First-principles data

| Crystal | Symmetry | System | Theory | Remark | Substitution energy [eV] |
|---|---|---|---|---|---|
| B-type Sc2O3 | C2/m | Cd substituting for Sc (site 2 of 3), 1 in 18 | LDA | doubtful: it includes the strain energy of another functional's geometry | 8.42 |
| Ca₃Ni₇Zn₂ | C2/m | In_Zn defect, sublattice concentration 1/6 | r2SCAN+rVV10 | - | 0.38 |